Relaxed structures from a DFT study of the etch step (*N)2Si(OH)2 + HF(g) → (*N)SiF(OH)2 + *NH (HF breaking the Si-N back bond; once the site has reacted with 1 H2O; the site also has a dative bond to *NH2) on β-Si3N4(0001) with 6.0 NH2 and 6.0 NH per nm²

They can include metastable forms, forms that only their symmetry keeps from distorting, and reference structures, such as a clean host or a free molecule. Many lattices were held, and may come from another functional. Learned potentials proposed many of the starting structures, and made any amorphous part.

A slab (1 F, 47 H, 68 N, 2 O and 45 Si atoms), relaxed in r2SCAN+rVV10 with the first 60 atoms held:
163
Lattice="13.1581 0 0 -6.5791 11.3953 0 0 0 25" pbc="T T F"
H 10.907 0.976 6
H 6.859 1.361 6
H 1.971 1.461 6
H 4.328 4.775 6
H 0.28 5.159 6
H 8.55 5.26 6
H -2.251 8.573 6
H 6.859 8.958 6
H 1.971 9.058 6
H 4.546 1.866 6.36
H -0.657 2.727 6.36
H 9.269 3.005 6.359
H -2.033 5.664 6.36
H 5.922 6.525 6.36
H 2.689 6.803 6.359
H 4.546 9.463 6.36
H -0.657 10.323 6.36
H -3.89 10.602 6.359
N 8.772 0 7.197
Si 10.487 0.212 7.197
Si 7.731 1.379 7.197
Si 1.52 2.207 7.197
N -0.203 2.392 7.197
N 4.609 2.426 7.197
N 8.752 2.779 7.197
N 2.193 3.798 7.197
Si 3.908 4.011 7.197
Si 1.152 5.177 7.197
Si 8.099 6.006 7.197
N -1.97 6.225 7.197
N 6.376 6.191 7.197
N 2.173 6.577 7.197
N -4.386 7.597 7.197
Si -2.672 7.809 7.197
Si 7.731 8.975 7.197
Si 1.52 9.804 7.197
N -0.203 9.989 7.197
N 4.609 10.023 7.197
N -4.406 10.375 7.197
N 4.386 0 8.649
N 10.985 1.02 8.649
N 1.97 1.372 8.649
N 6.783 1.406 8.649
Si 5.059 1.591 8.649
Si -1.152 2.42 8.649
Si 9.251 3.586 8.649
N -2.193 3.799 8.649
N 4.406 4.818 8.649
N 0.203 5.205 8.649
N 8.549 5.171 8.649
Si -1.52 5.389 8.649
Si 5.427 6.218 8.649
Si 2.672 7.384 8.649
N 4.386 7.597 8.649
N -2.173 8.617 8.649
N 1.97 8.969 8.649
N 6.782 9.003 8.649
Si 5.059 9.188 8.649
Si -1.152 10.017 8.649
Si -3.908 11.183 8.649
Si 10.496 0.191 10.101
Si 7.745 1.379 10.094
N -0.226 2.4 10.095
N 4.619 2.417 10.089
N 8.761 2.784 10.087
N 2.189 3.771 10.149
Si 3.908 3.998 10.099
Si 1.162 5.17 10.101
Si 8.084 6.016 10.098
N -1.957 6.219 10.086
N 6.362 6.19 10.088
N 2.174 6.581 10.09
N -4.38 7.602 10.132
Si -2.66 7.805 10.104
Si 7.744 8.995 10.104
Si 1.501 9.801 10.1
N -0.218 9.996 10.091
N 4.632 10.012 10.097
N -4.394 10.4 10.1
N 2.201 11.387 10.128
Si 1.5 2.173 10.165
N 6.818 1.415 11.548
Si 5.104 1.609 11.546
Si -1.23 2.437 11.484
Si 9.22 3.61 11.537
N 4.393 4.817 11.539
N 8.509 5.172 11.549
Si -1.506 5.406 11.543
Si 5.414 6.203 11.545
Si 2.672 7.402 11.542
N 4.403 0.031 11.626
N 10.983 1.004 11.567
N 10.935 3.825 11.606
N 0.216 5.196 11.563
N 4.387 7.59 11.62
N -2.138 8.586 11.555
N 1.935 8.965 11.553
N 6.801 8.992 11.555
Si 5.084 9.166 11.553
Si -1.167 10.016 11.552
Si -3.885 11.196 11.581
N 1.799 1.314 11.684
H 0.644 0.475 12.312
N 4.65 2.503 12.916
N 8.76 2.721 12.921
N -2.026 6.243 12.929
N 6.406 6.205 12.936
N 2.202 6.532 12.932
N -0.165 10.031 12.935
N 4.489 9.982 12.922
N -4.274 10.167 12.864
Si 10.477 0.174 13.022
Si 7.728 1.362 13.018
N -0.265 2.574 12.966
Si 3.908 4.03 13.004
Si 1.188 5.174 13.006
Si 8.096 5.982 13.023
Si -2.689 7.829 13.022
Si 7.747 8.925 13.014
Si 1.523 9.805 13.016
F 0.051 0.128 13.058
N 8.77 0 13.182
N 2.202 3.795 13.183
N 8.774 7.547 13.198
H -0.439 3.51 13.359
Si 1.544 2.211 13.454
H 4.216 1.856 13.581
H -0.82 2.004 13.632
H -2.464 5.607 13.596
H 2.973 6.469 13.6
H 6.075 6.892 13.616
H 4.021 9.345 13.568
H -0.516 10.693 13.627
H 9.433 2.846 13.668
H -3.704 10.354 13.68
O 2.699 1.156 14.105
N 6.748 1.314 14.433
N 4.317 4.941 14.419
N 0.15 5.138 14.402
N 8.633 5.123 14.433
H -0.534 5.886 14.444
N 6.729 8.875 14.407
N 2.074 8.968 14.422
N 11.033 0.996 14.455
N -2.199 8.665 14.452
H 6.047 9.617 14.492
H 6.064 2.042 14.584
H 8.192 4.23 14.615
H 5.294 5.142 14.581
H 1.777 8.012 14.555
H -1.211 8.851 14.563
H 11.873 0.645 14.901
H 2.497 1.085 15.044
O 0.92 2.27 15.092
H 10.333 1.197 15.155
H 0.263 2.957 15.24
H 7.194 1.01 15.287
H 3.862 4.604 15.259
H 0.668 5.064 15.271
H 8.61 5.701 15.264
H -2.606 8.307 15.306
H 7.22 8.724 15.279
H 2.046 9.498 15.283

A slab (1 F, 47 H, 68 N, 2 O and 45 Si atoms), relaxed in r2SCAN+rVV10 with the first 60 atoms held:
163
Lattice="13.1581 0 0 -6.5791 11.3953 0 0 0 25" pbc="T T F"
H 10.907 0.976 6
H 6.859 1.361 6
H 1.971 1.461 6
H 4.328 4.775 6
H 0.28 5.159 6
H 8.55 5.26 6
H -2.251 8.573 6
H 6.859 8.958 6
H 1.971 9.058 6
H 4.546 1.866 6.36
H -0.657 2.727 6.36
H 9.269 3.005 6.359
H -2.033 5.664 6.36
H 5.922 6.525 6.36
H 2.689 6.803 6.359
H 4.546 9.463 6.36
H -0.657 10.323 6.36
H -3.89 10.602 6.359
N 8.772 0 7.197
Si 10.487 0.212 7.197
Si 7.731 1.379 7.197
Si 1.52 2.207 7.197
N -0.203 2.392 7.197
N 4.609 2.426 7.197
N 8.752 2.779 7.197
N 2.193 3.798 7.197
Si 3.908 4.011 7.197
Si 1.152 5.177 7.197
Si 8.099 6.006 7.197
N -1.97 6.225 7.197
N 6.376 6.191 7.197
N 2.173 6.577 7.197
N -4.386 7.597 7.197
Si -2.672 7.809 7.197
Si 7.731 8.975 7.197
Si 1.52 9.804 7.197
N -0.203 9.989 7.197
N 4.609 10.023 7.197
N -4.406 10.375 7.197
N 4.386 0 8.649
N 10.985 1.02 8.649
N 1.97 1.372 8.649
N 6.783 1.406 8.649
Si 5.059 1.591 8.649
Si -1.152 2.42 8.649
Si 9.251 3.586 8.649
N -2.193 3.799 8.649
N 4.406 4.818 8.649
N 0.203 5.205 8.649
N 8.549 5.171 8.649
Si -1.52 5.389 8.649
Si 5.427 6.218 8.649
Si 2.672 7.384 8.649
N 4.386 7.597 8.649
N -2.173 8.617 8.649
N 1.97 8.969 8.649
N 6.782 9.003 8.649
Si 5.059 9.188 8.649
Si -1.152 10.017 8.649
Si -3.908 11.183 8.649
N 8.766 0.002 10.128
Si 10.486 0.199 10.097
Si 7.734 1.395 10.103
Si 1.503 2.214 10.093
N -0.221 2.405 10.09
N 4.63 2.422 10.094
N 8.761 2.794 10.096
Si 3.917 4 10.116
Si 1.158 5.192 10.12
Si 8.086 6.003 10.1
N -1.938 6.213 10.101
N 6.36 6.179 10.089
N 2.178 6.595 10.095
N -4.38 7.589 10.13
Si -2.658 7.795 10.104
Si 7.745 8.981 10.098
Si 1.505 9.807 10.099
N -0.217 9.987 10.094
N 4.619 10.015 10.09
N -4.38 10.367 10.088
N 2.194 3.804 10.175
N 2.002 1.333 11.448
N 10.974 1.004 11.55
Si -1.172 2.406 11.541
Si 5.418 6.217 11.548
Si 2.685 7.415 11.541
Si 5.092 9.196 11.549
Si -3.895 11.176 11.547
N 6.79 1.433 11.558
Si 5.066 1.585 11.552
Si 9.249 3.605 11.554
N -2.188 3.802 11.648
N 4.401 4.805 11.584
N 0.24 5.213 11.61
N 8.539 5.178 11.552
Si -1.494 5.383 11.564
N 4.399 7.611 11.626
N -2.156 8.598 11.557
N 1.957 8.978 11.553
N 6.808 9.022 11.552
Si -1.15 10.001 11.561
N -2.175 11.386 11.661
H 2.161 1.94 12.245
N -0.195 2.416 12.934
N 4.503 2.449 12.923
N 8.756 2.73 12.938
N -2.057 6.243 12.931
N 6.45 6.275 12.898
N 2.247 6.52 12.923
N -0.144 10.007 12.941
N 4.579 10.062 12.93
N -4.425 10.353 12.941
Si 10.476 0.227 13.02
Si 7.721 1.37 13.016
Si 8.129 6.034 13.002
Si -2.681 7.843 13.024
Si 7.727 8.984 13.026
Si 1.55 9.809 13.018
H 0.323 1.564 13.116
Si 3.969 4.068 13.098
Si 1.173 5.205 13.085
N 8.768 0.008 13.178
N -4.378 7.619 13.185
H 4.208 1.8 13.645
H 9.509 2.693 13.625
N 2.268 3.931 13.586
H -2.539 5.615 13.58
H 3.031 6.472 13.576
H 6.102 6.94 13.589
H 4.193 9.428 13.63
H -0.497 10.676 13.626
H -3.782 10.454 13.72
H -0.713 2.693 13.755
H -0.684 5.998 14.228
N 6.716 1.312 14.422
N 4.596 4.964 14.423
H 5.585 5.164 14.426
N 8.668 5.19 14.412
N -2.205 8.709 14.436
N 6.723 8.893 14.43
N 2.129 8.98 14.417
N 10.879 1.085 14.472
F 2.025 1.361 14.532
H 8.359 4.236 14.538
N 0.133 5.436 14.477
H 1.872 8.01 14.528
H 6.088 2.087 14.593
H -1.222 8.901 14.57
H 6.088 9.663 14.589
H 11.833 1.164 14.8
Si 1.921 2.917 14.917
H 10.279 0.837 15.249
H 0.645 5.921 15.21
H 7.199 1.044 15.269
H 0.081 3.961 15.323
H 4.269 4.632 15.322
H 8.613 5.719 15.272
H -2.65 8.405 15.291
H 7.229 8.666 15.277
H 2.059 9.492 15.286
O 0.493 3.104 15.651
O 3.14 3.088 16.019
H 3.012 2.587 16.83

A slab (1 F, 47 H, 68 N, 2 O and 45 Si atoms), relaxed in r2SCAN+rVV10 with the first 60 atoms held:
163
Lattice="13.1581 0 0 -6.5791 11.3953 0 0 0 25" pbc="T T F"
H 10.907 0.976 6
H 6.859 1.361 6
H 1.971 1.461 6
H 4.328 4.775 6
H 0.28 5.159 6
H 8.55 5.26 6
H -2.251 8.573 6
H 6.859 8.958 6
H 1.971 9.058 6
H 4.546 1.866 6.36
H -0.657 2.727 6.36
H 9.269 3.005 6.359
H -2.033 5.664 6.36
H 5.922 6.525 6.36
H 2.689 6.803 6.359
H 4.546 9.463 6.36
H -0.657 10.323 6.36
H -3.89 10.602 6.359
N 8.772 0 7.197
Si 10.487 0.212 7.197
Si 7.731 1.379 7.197
Si 1.52 2.207 7.197
N -0.203 2.392 7.197
N 4.609 2.426 7.197
N 8.752 2.779 7.197
N 2.193 3.798 7.197
Si 3.908 4.011 7.197
Si 1.152 5.177 7.197
Si 8.099 6.006 7.197
N -1.97 6.225 7.197
N 6.376 6.191 7.197
N 2.173 6.577 7.197
N -4.386 7.597 7.197
Si -2.672 7.809 7.197
Si 7.731 8.975 7.197
Si 1.52 9.804 7.197
N -0.203 9.989 7.197
N 4.609 10.023 7.197
N -4.406 10.375 7.197
N 4.386 0 8.649
N 10.985 1.02 8.649
N 1.97 1.372 8.649
N 6.783 1.406 8.649
Si 5.059 1.591 8.649
Si -1.152 2.42 8.649
Si 9.251 3.586 8.649
N -2.193 3.799 8.649
N 4.406 4.818 8.649
N 0.203 5.205 8.649
N 8.549 5.171 8.649
Si -1.52 5.389 8.649
Si 5.427 6.218 8.649
Si 2.672 7.384 8.649
N 4.386 7.597 8.649
N -2.173 8.617 8.649
N 1.97 8.969 8.649
N 6.782 9.003 8.649
Si 5.059 9.188 8.649
Si -1.152 10.017 8.649
Si -3.908 11.183 8.649
Si 10.506 0.196 10.109
Si 7.74 1.378 10.097
Si 1.518 2.193 10.144
N -0.219 2.403 10.107
N 4.617 2.412 10.09
N 8.753 2.785 10.087
N 2.19 3.786 10.116
Si 3.907 3.996 10.097
Si 1.16 5.178 10.096
Si 8.074 6.009 10.099
N -1.967 6.223 10.082
N 6.351 6.182 10.099
N 2.176 6.586 10.088
N 8.768 7.596 10.131
Si -2.67 7.803 10.098
Si 7.74 8.989 10.099
Si 1.51 9.8 10.104
N -0.215 9.989 10.092
N 4.63 10.01 10.099
N -4.391 10.384 10.092
N 2.206 11.391 10.136
N 6.804 1.405 11.549
Si -1.22 2.452 11.506
Si 9.214 3.61 11.538
N 0.202 5.204 11.541
Si -1.51 5.404 11.533
Si 2.67 7.389 11.55
N 4.391 0.002 11.64
N 11.015 1.001 11.582
N 1.91 1.348 11.619
Si 5.083 1.593 11.55
N 10.924 3.828 11.592
N 4.372 4.796 11.552
N 8.506 5.173 11.552
Si 5.398 6.179 11.562
N 4.388 7.586 11.638
N -2.163 8.593 11.555
N 1.952 8.964 11.555
N 6.804 9.013 11.558
Si 5.082 9.167 11.555
Si -1.161 10.005 11.552
Si -3.906 11.194 11.555
N 4.607 2.474 12.92
N 8.753 2.718 12.921
N -2.012 6.238 12.93
N 6.406 6.194 12.943
N 2.183 6.503 12.922
N -0.157 10.013 12.936
N 4.553 10.019 12.933
N -4.335 10.251 12.93
Si 10.477 0.19 13.035
Si 7.723 1.355 13.015
N -0.309 2.652 13.026
Si 3.815 3.988 13.003
Si 1.163 5.142 12.997
Si 8.097 5.983 13.025
Si -2.675 7.805 13.014
Si 7.739 8.911 13.01
Si 1.537 9.794 13.019
N 2.105 3.714 13.101
Si 1.44 2.025 13.215
N 8.782 7.558 13.183
N 2.192 11.39 13.177
H -0.434 3.608 13.402
H 4.257 1.854 13.644
H -2.409 5.6 13.619
H 2.942 6.436 13.606
H 6.048 6.839 13.648
H 4.12 9.383 13.605
H -3.554 10.158 13.584
H -0.497 10.693 13.618
H -0.888 2.108 13.691
H 9.446 2.808 13.657
H -5.468 11.258 13.726
O 0.566 0.663 13.875
N 6.738 1.3 14.429
N 4.219 4.905 14.408
N 0.157 5.097 14.402
N 8.655 5.145 14.434
N -2.233 8.705 14.422
N 6.736 8.881 14.41
N 2.101 8.961 14.417
N 11.007 1.003 14.47
H -1.25 8.912 14.545
H 6.065 9.63 14.515
O 2.542 1.796 14.594
H 6.084 2.053 14.596
H 8.239 4.242 14.621
H 5.197 5.078 14.59
H -0.456 5.877 14.589
H 1.82 8 14.554
H 11.915 0.7 14.817
H 2.266 0.989 15.045
H 10.333 1.097 15.216
H 3.716 4.639 15.248
H 0.634 4.759 15.233
H 7.195 0.999 15.278
H 8.639 5.719 15.268
H -2.649 8.37 15.282
H 7.224 8.7 15.278
H 2.096 9.485 15.28
H 2.349 2.893 15.6
F 2.188 3.595 16.272

A slab (1 F, 47 H, 68 N, 2 O and 45 Si atoms), relaxed in r2SCAN+rVV10 with the first 60 atoms held:
163
Lattice="13.1581 0 0 -6.5791 11.3953 0 0 0 25" pbc="T T F"
H 10.907 0.976 6
H 6.859 1.361 6
H 1.971 1.461 6
H 4.328 4.775 6
H 0.28 5.159 6
H 8.55 5.26 6
H -2.251 8.573 6
H 6.859 8.958 6
H 1.971 9.058 6
H 4.546 1.866 6.36
H -0.657 2.727 6.36
H 9.269 3.005 6.359
H -2.033 5.664 6.36
H 5.922 6.525 6.36
H 2.689 6.803 6.359
H 4.546 9.463 6.36
H -0.657 10.323 6.36
H -3.89 10.602 6.359
N 8.772 0 7.197
Si 10.487 0.212 7.197
Si 7.731 1.379 7.197
Si 1.52 2.207 7.197
N -0.203 2.392 7.197
N 4.609 2.426 7.197
N 8.752 2.779 7.197
N 2.193 3.798 7.197
Si 3.908 4.011 7.197
Si 1.152 5.177 7.197
Si 8.099 6.006 7.197
N -1.97 6.225 7.197
N 6.376 6.191 7.197
N 2.173 6.577 7.197
N -4.386 7.597 7.197
Si -2.672 7.809 7.197
Si 7.731 8.975 7.197
Si 1.52 9.804 7.197
N -0.203 9.989 7.197
N 4.609 10.023 7.197
N -4.406 10.375 7.197
N 4.386 0 8.649
N 10.985 1.02 8.649
N 1.97 1.372 8.649
N 6.783 1.406 8.649
Si 5.059 1.591 8.649
Si -1.152 2.42 8.649
Si 9.251 3.586 8.649
N -2.193 3.799 8.649
N 4.406 4.818 8.649
N 0.203 5.205 8.649
N 8.549 5.171 8.649
Si -1.52 5.389 8.649
Si 5.427 6.218 8.649
Si 2.672 7.384 8.649
N 4.386 7.597 8.649
N -2.173 8.617 8.649
N 1.97 8.969 8.649
N 6.782 9.003 8.649
Si 5.059 9.188 8.649
Si -1.152 10.017 8.649
Si -3.908 11.183 8.649
Si 10.506 0.196 10.109
Si 7.742 1.377 10.096
Si 1.513 2.19 10.143
N -0.22 2.405 10.103
N 4.619 2.416 10.087
N 8.756 2.784 10.086
N 2.19 3.785 10.143
Si 3.909 3.997 10.102
Si 1.161 5.178 10.099
Si 8.074 6.008 10.099
N -1.959 6.223 10.083
N 6.351 6.18 10.098
N 2.175 6.585 10.089
N 8.769 7.596 10.131
Si -2.669 7.804 10.099
Si 7.741 8.99 10.099
Si 1.509 9.799 10.104
N -0.215 9.99 10.092
N 4.629 10.01 10.098
N -4.391 10.386 10.093
N 2.208 11.389 10.136
N 6.807 1.402 11.545
Si 5.088 1.599 11.547
Si -1.214 2.447 11.508
Si 9.217 3.607 11.539
Si -1.509 5.4 11.534
Si 2.671 7.389 11.549
N 4.391 0.01 11.638
N 11.018 1 11.582
N 1.902 1.349 11.611
N 10.929 3.824 11.597
N 4.364 4.805 11.557
N 0.21 5.194 11.552
N 8.507 5.171 11.55
Si 5.397 6.187 11.558
N 4.387 7.591 11.636
N -2.165 8.599 11.553
N 1.946 8.959 11.556
N 6.802 9.014 11.555
Si 5.081 9.172 11.555
Si -1.163 10.011 11.552
Si -3.906 11.197 11.559
N 4.636 2.491 12.911
N 8.755 2.715 12.92
N -2.036 6.241 12.915
N 6.412 6.212 12.933
N 2.2 6.49 12.921
N -0.161 10.015 12.936
N 4.551 10.022 12.934
N -4.346 10.255 12.927
Si 10.474 0.193 13.036
Si 7.721 1.354 13.014
N -0.283 2.64 13.014
Si 3.851 3.995 13.024
Si 1.157 5.148 13.016
Si 8.1 5.988 13.019
Si -2.682 7.815 13.01
Si 7.735 8.917 13.009
Si 1.532 9.795 13.018
Si 1.471 1.953 13.234
N 8.777 7.564 13.184
N 2.19 11.388 13.171
N 2.12 3.714 13.262
H -0.409 3.597 13.384
H 4.238 1.864 13.616
H 9.456 2.79 13.65
H -2.449 5.604 13.596
H 2.96 6.434 13.604
H 6.064 6.874 13.627
H 4.116 9.384 13.603
H -3.578 10.192 13.598
H -0.497 10.7 13.615
H -0.864 2.108 13.683
H -5.524 11.25 13.829
O 0.521 0.666 13.928
N 6.738 1.292 14.426
O 2.704 1.557 14.376
N 4.304 4.931 14.402
N 8.653 5.145 14.426
N 0.094 5.159 14.373
H -0.561 5.924 14.442
N -2.231 8.703 14.421
N 6.729 8.88 14.408
N 2.098 8.957 14.414
N 10.98 1.019 14.471
H 5.29 5.129 14.501
H -1.25 8.92 14.539
H 6.049 9.621 14.515
H 6.059 2.022 14.591
H 8.252 4.234 14.601
H 1.809 7.998 14.55
H 11.89 0.735 14.828
H 2.386 0.886 14.983
H 2.137 3.677 15.008
H 10.296 1.102 15.208
H 7.187 0.985 15.277
H 3.883 4.666 15.284
H 0.504 4.903 15.263
H 8.628 5.71 15.266
H -2.642 8.367 15.283
H 7.214 8.697 15.277
H 2.086 9.481 15.278
F 2.065 3.835 15.969

A slab (1 F, 47 H, 68 N, 2 O and 45 Si atoms), relaxed in r2SCAN+rVV10 with the first 60 atoms held:
163
Lattice="13.1581 0 0 -6.5791 11.3953 0 0 0 25" pbc="T T F"
H 10.907 0.976 6
H 6.859 1.361 6
H 1.971 1.461 6
H 4.328 4.775 6
H 0.28 5.159 6
H 8.55 5.26 6
H -2.251 8.573 6
H 6.859 8.958 6
H 1.971 9.058 6
H 4.546 1.866 6.36
H -0.657 2.727 6.36
H 9.269 3.005 6.359
H -2.033 5.664 6.36
H 5.922 6.525 6.36
H 2.689 6.803 6.359
H 4.546 9.463 6.36
H -0.657 10.323 6.36
H -3.89 10.602 6.359
N 8.772 0 7.197
Si 10.487 0.212 7.197
Si 7.731 1.379 7.197
Si 1.52 2.207 7.197
N -0.203 2.392 7.197
N 4.609 2.426 7.197
N 8.752 2.779 7.197
N 2.193 3.798 7.197
Si 3.908 4.011 7.197
Si 1.152 5.177 7.197
Si 8.099 6.006 7.197
N -1.97 6.225 7.197
N 6.376 6.191 7.197
N 2.173 6.577 7.197
N -4.386 7.597 7.197
Si -2.672 7.809 7.197
Si 7.731 8.975 7.197
Si 1.52 9.804 7.197
N -0.203 9.989 7.197
N 4.609 10.023 7.197
N -4.406 10.375 7.197
N 4.386 0 8.649
N 10.985 1.02 8.649
N 1.97 1.372 8.649
N 6.783 1.406 8.649
Si 5.059 1.591 8.649
Si -1.152 2.42 8.649
Si 9.251 3.586 8.649
N -2.193 3.799 8.649
N 4.406 4.818 8.649
N 0.203 5.205 8.649
N 8.549 5.171 8.649
Si -1.52 5.389 8.649
Si 5.427 6.218 8.649
Si 2.672 7.384 8.649
N 4.386 7.597 8.649
N -2.173 8.617 8.649
N 1.97 8.969 8.649
N 6.782 9.003 8.649
Si 5.059 9.188 8.649
Si -1.152 10.017 8.649
Si -3.908 11.183 8.649
Si 10.496 0.192 10.095
Si 7.749 1.371 10.09
Si 1.52 2.194 10.146
N -0.213 2.393 10.091
N 4.626 2.425 10.095
N 8.769 2.779 10.095
N 2.194 3.789 10.116
Si 3.905 4.009 10.096
Si 1.165 5.175 10.095
Si 8.086 6.011 10.096
N -1.949 6.219 10.096
N 6.362 6.188 10.091
N 2.17 6.589 10.092
N -4.381 7.594 10.11
Si -2.665 7.804 10.103
Si 7.737 8.978 10.097
Si 1.497 9.799 10.102
N -0.229 9.999 10.103
N 4.624 10.01 10.096
N -4.402 10.39 10.104
N 2.203 11.383 10.113
N 6.818 1.362 11.539
Si 5.113 1.614 11.544
Si -1.186 2.412 11.501
Si 9.246 3.606 11.543
N 4.361 4.852 11.526
N 8.538 5.174 11.543
Si 5.409 6.216 11.546
N 6.78 8.949 11.531
N 10.989 1.001 11.557
N 1.931 1.394 11.628
N -2.189 3.806 11.643
N 0.227 5.165 11.552
Si -1.487 5.396 11.553
Si 2.657 7.393 11.556
N -2.192 8.619 11.554
N 1.942 8.966 11.552
Si 5.077 9.176 11.553
Si -1.184 10.02 11.568
Si -3.951 11.211 11.572
N 4.371 0.036 11.697
N 4.374 7.6 11.653
N 4.789 2.606 12.896
N 8.736 2.729 12.919
N 6.41 6.178 12.935
N -1.987 6.276 12.923
N 2.146 6.528 12.941
N -0.166 10.002 12.944
N 4.6 10.056 12.939
N -4.489 10.303 12.922
Si 10.461 0.198 13.014
Si 7.737 1.353 13.006
N -0.187 2.396 12.97
Si 3.919 4.066 13.004
Si 1.172 5.133 13.013
Si 8.108 5.999 13.003
Si -2.696 7.831 13.029
Si 7.694 8.92 13.006
Si 1.528 9.788 13.016
N 8.763 7.577 13.12
N 2.184 11.379 13.136
N 2.225 3.774 13.162
Si 1.662 2.14 13.292
H 3.553 0.882 13.53
H -0.369 3.287 13.473
H -0.737 1.759 13.609
H 2.892 6.514 13.639
H 6.072 6.853 13.624
H -2.294 5.648 13.661
H 4.265 9.418 13.66
H -0.535 10.61 13.671
H 4.86 2.104 13.77
H 9.155 3.1 13.762
H -4.319 10.783 13.799
O 2.83 1.188 14.094
N 11.068 0.996 14.417
N 4.304 4.95 14.434
N 0.14 4.999 14.382
N 8.643 5.181 14.444
N 6.732 8.817 14.435
N 2.096 8.987 14.429
N 6.81 1.328 14.476
N -2.216 8.502 14.534
H 5.259 5.196 14.641
H -0.479 5.751 14.642
H 1.771 8.053 14.631
H -1.24 8.761 14.604
H 6.255 9.662 14.724
H 6.445 2.201 14.832
H 8.032 4.462 14.809
H 10.505 1.677 14.905
H -2.789 9.24 14.92
O 0.982 2.19 15.023
H 11.633 0.464 15.076
H 7.262 0.818 15.225
H 0.474 4.452 15.164
H 8.879 5.829 15.187
H 7.275 8.479 15.221
H 3.767 4.72 15.258
H 2.174 9.552 15.263
H 0.459 0.976 15.522
H 1.775 2.176 15.572
F 0.115 0.102 15.912

A slab (1 F, 47 H, 68 N, 2 O and 45 Si atoms), relaxed in r2SCAN+rVV10 with the first 60 atoms held:
163
Lattice="13.1581 0 0 -6.5791 11.3953 0 0 0 25" pbc="T T F"
H 10.907 0.976 6
H 6.859 1.361 6
H 1.971 1.461 6
H 4.328 4.775 6
H 0.28 5.159 6
H 8.55 5.26 6
H -2.251 8.573 6
H 6.859 8.958 6
H 1.971 9.058 6
H 4.546 1.866 6.36
H -0.657 2.727 6.36
H 9.268 3.005 6.359
H -2.033 5.664 6.36
H 5.922 6.525 6.36
H 2.69 6.803 6.359
H 4.546 9.463 6.36
H -0.657 10.323 6.36
H -3.89 10.602 6.359
N 8.772 0 7.197
Si 10.487 0.212 7.197
Si 7.731 1.378 7.197
Si 1.52 2.207 7.197
N -0.203 2.392 7.197
N 4.609 2.426 7.197
N 8.752 2.779 7.197
N 2.193 3.798 7.197
Si 3.908 4.011 7.197
Si 1.152 5.177 7.197
Si 8.099 6.006 7.197
N -1.97 6.225 7.197
N 6.376 6.19 7.197
N 2.173 6.577 7.197
N -4.386 7.597 7.197
Si -2.672 7.809 7.197
Si 7.731 8.975 7.197
Si 1.52 9.804 7.197
N -0.203 9.989 7.197
N 4.609 10.023 7.197
N -4.406 10.375 7.197
N 4.386 0 8.649
N 10.985 1.02 8.649
N 1.97 1.372 8.649
N 6.782 1.406 8.649
Si 5.059 1.591 8.649
Si -1.152 2.42 8.649
Si 9.251 3.586 8.649
N -2.193 3.798 8.649
N 4.406 4.818 8.649
N 0.203 5.205 8.649
N 8.549 5.171 8.649
Si -1.52 5.39 8.649
Si 5.427 6.218 8.649
Si 2.672 7.384 8.649
N 4.386 7.597 8.649
N -2.173 8.617 8.649
N 1.97 8.969 8.649
N 6.782 9.003 8.649
Si 5.059 9.188 8.649
Si -1.152 10.017 8.649
Si -3.908 11.183 8.649
Si 10.518 0.21 10.125
Si 7.737 1.39 10.105
Si 1.502 2.207 10.091
N -0.223 2.411 10.122
N 4.631 2.416 10.094
N 8.755 2.791 10.092
Si 3.91 3.994 10.114
Si 1.155 5.186 10.113
Si 8.069 5.996 10.104
N -1.962 6.226 10.078
N 6.343 6.16 10.107
N 2.177 6.587 10.084
N 8.765 7.583 10.13
Si -2.674 7.801 10.095
Si 7.74 8.975 10.097
Si 1.522 9.809 10.103
N -0.204 9.986 10.088
N 4.63 10.015 10.097
N -4.378 10.354 10.078
N 8.791 0.01 10.154
N 2.188 3.792 10.151
N 1.992 1.305 11.442
Si 9.23 3.612 11.544
Si -1.514 5.406 11.529
Si 2.689 7.398 11.531
N -2.169 8.598 11.549
N 1.969 8.97 11.55
Si 5.091 9.164 11.544
Si -3.868 11.159 11.521
N 11.05 0.999 11.614
N 6.799 1.43 11.567
Si 5.073 1.583 11.556
Si -1.167 2.456 11.58
N 10.939 3.826 11.584
N 4.357 4.77 11.6
N 0.205 5.224 11.569
N 8.505 5.172 11.562
Si 5.391 6.164 11.574
N 4.403 7.584 11.616
N 6.81 9.029 11.557
Si -1.138 9.989 11.552
N -2.159 11.375 11.641
H 2.306 1.958 12.153
N 4.456 2.416 12.914
N 8.775 2.712 12.928
N -2.073 6.242 12.902
N 6.406 6.211 12.948
N 2.237 6.495 12.884
N -0.137 9.996 12.934
N 4.561 10.002 12.926
N -4.355 10.321 12.944
Si 7.735 1.354 13.024
Si 8.098 6.014 13.022
Si -2.695 7.822 13.007
Si 7.727 8.97 13.024
Si 1.556 9.785 13.025
Si 10.493 0.17 13.052
Si 3.783 3.988 13.077
Si 1.128 5.225 13.066
N -0.408 2.737 13.203
N 8.762 7.602 13.182
N 2.203 11.387 13.194
N 2.053 3.776 13.342
H -0.701 3.693 13.421
H -2.48 5.611 13.592
H 2.942 6.506 13.619
H 6.052 6.873 13.639
H 4.174 9.36 13.618
H -3.573 10.212 13.596
H -0.488 10.667 13.618
H 4.171 1.789 13.661
H 9.474 2.787 13.66
H 1.457 0.194 13.794
H -1.052 2.197 13.813
O 0.899 0.886 14.219
Si 1.3 2.482 14.32
N 6.722 1.314 14.415
N 8.663 5.174 14.428
H -0.568 6.177 14.408
N -2.23 8.71 14.411
N 2.103 8.937 14.421
N 6.733 8.924 14.431
N 11.041 0.917 14.511
N 4.32 4.877 14.452
H 5.311 5.057 14.54
N 0.199 5.526 14.461
H -1.247 8.905 14.548
H 6.045 2.051 14.56
H 8.269 4.257 14.593
H 1.755 8 14.584
H 6.1 9.701 14.562
H 11.976 0.685 14.839
F 2.745 2.201 15.157
H 0.121 4.84 15.201
H 7.146 1.018 15.283
H 10.391 0.998 15.279
H 3.916 4.55 15.321
H 8.624 5.731 15.273
H -2.676 8.422 15.272
H 7.257 8.753 15.281
H 2.113 9.478 15.276
O 0.435 3.042 15.642
H 0.938 2.877 16.444
